crystal, space group, system, functional, result
MgZnO2, P3m1, -0.75% biaxial strain in the (11-20) plane, PET-MAD-S 1.6 (machine-learned potential), volume 11.7 Å³ per atom
nickel cadmium titanium oxide (NiCdTi2O6), R3, -, WC, largest spin moment on one atom 1.517 μB